Simulation summary

CuGeSiTa (space group P4/nmm), on the lattice of HfCuGeSi
functional: DFT-LDA
calculated VBM–CBM gap: 0.00 eV

BaMgSe<sub>2</sub> (space group Cmcm)
functional: AM05
remark: doubtful: it includes the strain energy of another functional's geometry
ΔH<sub>f</sub>: -1.71 eV per atom

IrSF (space group P3m1), at 4 GPa
functional: SevenNet-l3i5+D3(BJ) (machine-learned potential)
atomic volume: 15.2 Å3/atom

InGa2Al3P6 (space group P-4m2), at 1 GPa
functional: DFT (PBEsol)
lowest q = 0 optical phonon frequency ν<sub>opt</sub> (minus sign if imaginary): 59.35 1/cm
average lattice thermal conductivity at 300 K: 28.55 W/(m·K)
basal-plane (⊥ c) lattice thermal conductivity at T = 300 K: 33.55 W/(m·K)
phonon thermal conductivity along the c-axis at 300 K: 18.55 W/(m·K)
mean phonon thermal conductivity κ<sub>ph</sub> at 300 K, excluding phonon-isotope scattering: 28.88 W/(m·K)

Sc2CuPd (space group Fm-3m), on the lattice of Sc2PtPd
functional: DFT (PBEsol)
remark: without LO-TO splitting
highest-frequency Γ mode without LO–TO splitting: 237 1/cm

XeF2 (space group I4/mmm), at 2 GPa
functional: HSE06+D3
lowest q = 0 optical phonon frequency ν<sub>opt</sub> (minus sign if imaginary): 138.3 1/cm

Cu<sub>2</sub>PdTi<sub>3</sub> (space group P4/mmm), on the lattice of Ti3Ir2Pd
functional: vdW-DF-cx
mean density of states in a window of roughly ±0.2 eV centred on E<sub>F</sub>: 1.490 states/eV per atom

AlSb<sub>4</sub>Y<sub>3</sub> (space group R3m)
functional: r2SCAN meta-GGA
remark: without LO-TO splitting
highest-frequency Γ mode without LO–TO splitting: 298 1/cm

LiSbSr (space group P4/nmm)
functional: PET-MAD-S 1.6 (machine-learned potential)
G<sub>H</sub>: 27.42 GPa
Young's modulus (Voigt–Reuss–Hill average): 65.36 GPa
single-crystal elastic constant C11: 74.84 GPa
single-crystal elastic constant C12: 15.56 GPa
single-crystal elastic constant C13: 23.47 GPa
single-crystal elastic constant C33: 47.45 GPa

CGe<sub>3</sub>Si<sub>2</sub> (space group Imm2)
functional: r2SCAN meta-GGA
average distance from Ge to the nearest atom: 2.045 Å

AgMgSn<sub>2</sub>Sr (space group I-4m2), -3% uniaxial strain along [001]
functional: r²SCAN+D3(BJ)+SOC
mean density of states in a window of roughly ±0.2 eV centred on E<sub>F</sub>: 0.213 states/eV per atom
σ (uniaxial, tension positive): -2.476 GPa

As<sub>3</sub>CsMgZn<sub>3</sub> (space group Pmm2)
functional: MACE-MPA-0 (machine-learned potential)
ΔH<sub>f</sub>: -0.40 eV per atom